DFT results

## wurtzite GaN in P63mc, Ca on Ga's site next to P on N's site, charge 0, C3v symmetry
r2SCAN results
⟨d(P–Ga)⟩ over 3 Ga neighbors of the defect P: 2.208 Å
total spin magnetic moment: 1 μB